Calculated properties

formula; case; functional; remark; result
glassy Ga2O3; "Ga atom (bonded to 4 O; 3.94 Å from the defect) at an O vacancy (charge +2; the missing O was bonded to 3 Ga; nearest metals Ga at 2.2 Å, Ga at 2.3 Å, Ga at 2.7 Å, Ga at 3.3 Å and Ga at 3.8 Å)"; LAK on r2SCAN geometries; "such values missed their lab check; a learned potential made the glass"; quadrupole coupling C_Q of ⁷¹Ga -18.9 MHz
a-In-Ga-O (cation ratio In:Ga = 1:5); Ga atom (bonded to 4 O at 1.82 to 1.84 Å), defect-free, quenched sample 2; LAK on r2SCAN geometries; "such values missed their lab check; a learned potential made the glass"; quadrupole coupling C_Q of ⁷¹Ga 12.5 MHz
amorphous InGaZnO_x (In/Ga/Zn molar ratio 1/4/1); Ga atom (bonded to 4 O at 1.80 to 1.87 Å) (the higher in coupling of 2 such), defect-free, quenched sample 2; r²SCAN; "such values missed their lab check; a learned potential made the glass"; "quadrupole coupling C_Q of ⁷¹Ga 16.9 MHz; field-gradient asymmetry η 0.29"
underdense amorphous InGaZnO4 of density 4.75 g/cm³; "Ga atom (bonded to 4 O; 3.47 Å from the defect) at interstitial H (charge -1; as a hydroxyl; nearest metals Zn at 2.5 Å, In at 2.8 Å, Ga at 2.9 Å, In at 2.9 Å and Ga at 3.5 Å)"; LAK on r2SCAN geometries; "such values missed their lab check; a learned potential made the glass; it may ionize in a larger cell; metals trap two of the electrons, and in HSE06 such forms are almost never as stable as charge +1; includes a lasting rearrangement of the glass"; quadrupole coupling C_Q of ⁷¹Ga -8.6 MHz
amorphous InGaZnO_x (In/Ga/Zn molar ratio 3/1/2); Ga atom (bonded to 4 O at 1.81 to 1.88 Å) (the lower in coupling of 2 such), defect-free, quenched sample 4; r²SCAN; "such values missed their lab check; a learned potential made the glass"; "quadrupole coupling C_Q of ⁷¹Ga 13.3 MHz; field-gradient asymmetry η 0.89"
amorphous InGaZnO_x (In/Ga/Zn molar ratio 3/2/1); "Ga atom (bonded to 4 O; 2.59 Å from the defect) at interstitial H (charge +1; as a hydroxyl; nearest metals In at 2.6 Å, Ga at 2.6 Å, In at 2.8 Å, In at 3.1 Å and In at 3.1 Å)"; LAK on r2SCAN geometries; "such values missed their lab check; a learned potential made the glass; includes a lasting rearrangement of the glass"; quadrupole coupling C_Q of ⁷¹Ga 18.7 MHz
a-Ga-Zn-O (cation ratio Ga:Zn = 2:1); "Ga atom (bonded to 5 O; 3.84 Å from the defect) at an O vacancy holding two H (charge 0; as two H on metals; the missing O was bonded to 3 Ga; nearest metals Ga at 1.6 Å, Ga at 2.2 Å, Ga at 3.1 Å, Zn at 3.2 Å and Ga at 3.3 Å)"; HSE06 on r2SCAN geometries; "such values missed their lab check; a learned potential made the glass"; quadrupole coupling C_Q of ⁷¹Ga 18.0 MHz
amorphous In-Ga-Zn oxide (In:Ga:Zn = 4:2:3); Ga atom (bonded to 4 O at 1.84 to 1.90 Å) (the higher in coupling of 2 such), defect-free, quenched sample 1; LAK on r2SCAN geometries; "such values missed their lab check; a learned potential made the glass"; quadrupole coupling C_Q of ⁷¹Ga -13.0 MHz
a-Ga-Zn-O (cation ratio Ga:Zn = 1:1); "Ga atom (bonded to 4 O; 3.48 Å from the defect) at interstitial H (charge +1; as a hydroxyl; nearest metals Zn at 2.3 Å, Zn at 2.4 Å, Zn at 2.5 Å, Zn at 2.8 Å and Zn at 3.2 Å)"; HSE06 on r2SCAN geometries; "such values missed their lab check; a learned potential made the glass"; quadrupole coupling C_Q of ⁷¹Ga -7.5 MHz
amorphous In-Ga-Zn oxide (In:Ga:Zn = 1:2:1); "Ga atom (bonded to 6 O; 3.81 Å from the defect) at an O vacancy holding one H (charge -1; as H on metal; the missing O was bonded to 3 Ga; nearest metals Ga at 1.4 Å, Zn at 2.0 Å, Ga at 2.3 Å, Zn at 3.0 Å and Ga at 3.2 Å)"; r²SCAN; "such values missed their lab check; a learned potential made the glass; metals trap two of the electrons, and in HSE06 such forms are almost never as stable as charge +1"; "quadrupole coupling C_Q of ⁷¹Ga 18.3 MHz; field-gradient asymmetry η 0.48"
amorphous InGaZnO_x (In/Ga/Zn molar ratio 2/1/1); Ga atom (bonded to 4 O at 1.80 to 1.90 Å), defect-free, quenched sample 5; r²SCAN; "such values missed their lab check; a learned potential made the glass"; "quadrupole coupling C_Q of ⁷¹Ga 25.0 MHz; field-gradient asymmetry η 0.17"
amorphous InGaZnO_x (In/Ga/Zn molar ratio 5/1/3); "Ga atom (bonded to 4 O; 3.04 Å from the defect) at interstitial H (charge +1; as a hydroxyl; nearest metals Zn at 2.3 Å, In at 2.6 Å, In at 2.7 Å, In at 2.7 Å and Zn at 3.0 Å)"; r²SCAN; "such values missed their lab check; a learned potential made the glass"; "quadrupole coupling C_Q of ⁷¹Ga -18.1 MHz; field-gradient asymmetry η 0.17"
amorphous In-Ga-Zn oxide (In:Ga:Zn = 1:1:2); "Ga atom (with a share of the trapped electrons; neighbours O at 1.85, 1.85 and 1.87 Å; nearest metal In at 2.56 Å; 2.82 Å from the defect) at interstitial H (charge -1; as a hydroxyl; nearest metals Ga at 2.5 Å, In at 2.7 Å, Ga at 2.8 Å, In at 3.0 Å and Zn at 3.1 Å)"; LAK on r2SCAN geometries; "such values missed their lab check; a learned potential made the glass; the structure isn't a minimum in HSE06; metals trap two of the electrons, and in HSE06 such forms are almost never as stable as charge +1; includes a lasting rearrangement of the glass"; "quadrupole coupling C_Q of ⁷¹Ga -7.4 MHz; field-gradient asymmetry η 0.12"
amorphous InGaZnO_x (In/Ga/Zn molar ratio 1/3/2); "Ga atom (with a share of the trapped electrons; neighbours O at 1.85, 1.85 and 1.86 Å; nearest metal In at 2.67 Å; 1.6 Å from the defect) at an O vacancy (charge 0; the missing O was bonded to 2 In, 1 Ga and 1 Zn; nearest metals In at 1.4 Å, Ga at 1.6 Å, In at 2.5 Å, Zn at 2.6 Å and Ga at 3.7 Å)"; LAK on r2SCAN geometries; "such values missed their lab check; a learned potential made the glass"; "quadrupole coupling C_Q of ⁷¹Ga 8.1 MHz; field-gradient asymmetry η 0.46"
amorphous In-Ga-Zn oxide (In:Ga:Zn = 2:1:2); "Ga atom (bonded to 4 O; 2.69 Å from the defect) at interstitial H (charge -1; as a hydroxyl; nearest metals Zn at 2.5 Å, In at 2.7 Å, Ga at 2.7 Å, Ga at 2.9 Å and Ga at 3.0 Å)"; r²SCAN; "such values missed their lab check; a learned potential made the glass; it may ionize in a larger cell; metals trap two of the electrons, and in HSE06 such forms are almost never as stable as charge +1; includes a lasting rearrangement of the glass"; "quadrupole coupling C_Q of ⁷¹Ga -17.0 MHz; field-gradient asymmetry η 0.78"
amorphous InGaZnO_x (In/Ga/Zn molar ratio 1/1/4); "Ga atom (bonded to 4 O; 3.11 Å from the defect) at interstitial H (charge -1; as H on metal; nearest metals Ga at 1.5 Å, Ga at 2.3 Å, Zn at 2.5 Å, Zn at 3.0 Å and Ga at 3.1 Å)"; LAK on r2SCAN geometries; "such values missed their lab check; a learned potential made the glass; usually not the lowest form at this charge; the sign means little, as η is near 1"; quadrupole coupling C_Q of ⁷¹Ga -6.8 MHz
a-In-Ga-O (cation ratio In:Ga = 3:1); "Ga atom (bonded to 4 O; 3.94 Å from the defect) at an O vacancy holding one H (charge +1; as H on metal; the missing O was bonded to 4 In; nearest metals In at 2.0 Å, In at 2.4 Å, In at 2.5 Å, In at 2.6 Å and In at 3.2 Å)"; LAK on r2SCAN geometries; "such values missed their lab check; a learned potential made the glass"; quadrupole coupling C_Q of ⁷¹Ga -16.2 MHz
a-In-Ga-O (cation ratio In:Ga = 1:2); "Ga atom (bonded to 4 O; 2.62 Å from the defect) at interstitial H (charge +1; as a hydroxyl; nearest metals Ga at 2.4 Å, In at 2.5 Å, Ga at 2.6 Å, In at 2.7 Å and Ga at 2.8 Å)"; r²SCAN; "such values missed their lab check; a learned potential made the glass"; "quadrupole coupling C_Q of ⁷¹Ga -12.6 MHz; field-gradient asymmetry η 0.25"
amorphous In-Ga-Zn oxide (In:Ga:Zn = 1:3:6); "Ga atom (bonded to 4 O; 2.94 Å from the defect) at interstitial H (charge -1; as H on metal; nearest metals Ga at 1.6 Å, In at 2.4 Å, Zn at 2.9 Å, Ga at 2.9 Å and Ga at 3.0 Å)"; r²SCAN; "such values missed their lab check; a learned potential made the glass; usually not the lowest form at this charge"; "quadrupole coupling C_Q of ⁷¹Ga 15.7 MHz; field-gradient asymmetry η 0.14"
amorphous In-Ga-Zn oxide (In:Ga:Zn = 2:2:1); "Ga atom (bonded to 5 O; 2.70 Å from the defect) at interstitial H (charge -1; as a hydroxyl; nearest metals Ga at 2.3 Å, In at 2.6 Å, In at 2.7 Å, Ga at 2.7 Å and In at 2.9 Å)"; HSE06 on r2SCAN geometries; "such values missed their lab check; a learned potential made the glass; the structure isn't a minimum in HSE06; metals trap two of the electrons, and in HSE06 such forms are almost never as stable as charge +1"; quadrupole coupling C_Q of ⁷¹Ga 13.4 MHz
a-Ga-Zn-O (cation ratio Ga:Zn = 1:2); "Ga atom (bonded to 4 O; 3.72 Å from the defect) at an O vacancy (charge 0; the missing O was bonded to 2 Ga and 1 Zn; nearest metals Ga at 1.5 Å, Ga at 1.6 Å, Zn at 2.0 Å, Zn at 2.7 Å and Zn at 3.6 Å)"; r²SCAN; "such values missed their lab check; a learned potential made the glass"; "quadrupole coupling C_Q of ⁷¹Ga 14.2 MHz; field-gradient asymmetry η 0.78"